Compound  Symmetry  System  Functional  Result
hexagonal Ga3Sb3Ti10  P-62m, No. 189  -  PBEsol+DMFT at 600 K with a fixed double counting, paramagnetic  paramagnetic DMFT band gap 0.0 eV; DMFT mass enhancement 1/Z 1.29; DMFT-calculated electronic heat capacity coefficient per f.u. 38.2 mJ/(mol K²); largest equal-time local moment along one axis in DMFT 1.68 Bohr magnetons; largest long-time local moment (z component, paramagnetic DMFT) 0.23 Bohr magnetons
Ti8AlC4  I4/m  (130) surface  DFT-r2SCAN  surface formation energy 2.28 J m-2
orthorhombic SZr2  Pnnm, No. 58  (010) facet  DFT-r2SCAN  workfunction 3.53 eV
cubic AgCs2F6Tl  Fm-3m, No. 225  -  r2SCAN+rVV10  density ρ 6.12 g cm⁻³; signed distance to the hull of all other phases (positive above) -22 meV atom⁻¹; atomization energy per atom 3.60 eV/atom